Q: What does scalar-relativistic ωB97M-V give for an isolated Ne⁰–Sn⁰ atom pair (lowest electronic state found, head-on collision, vs. center-of-mass energy) (remark: not checked against measurements)?
A: The classical turning point at 1 eV is 2.049 angstrom, the classical turning point at 3 eV is 1.772 angstrom, the classical turning point at 10 eV is 1.480 angstrom, the classical turning point at 30 eV is 1.233 angstrom, the classical turning point at 100 eV is 0.975 angstrom and the classical turning point at 300 eV is 0.725 angstrom.